Mo3S4SeTe (space group Cm), sheet, 2 layers
functional: PBE+D3(BJ)
remark: doubtful
ionization potential (IP): 4.65 eV